Calculated properties

HSE06 run on B3 aluminum phosphide, F interstitial, q = -1 (remark: rough, as an atom is too loosely held to be harmonic) finished: on-site spring constant k_min of fluorine in the most compliant direction = 3.7 eV/Å², on-site force constant of F along the intermediate principal axis = 5.0 eV/Å², F self-force constant along the stiffest principal axis = 5.4 eV/Å²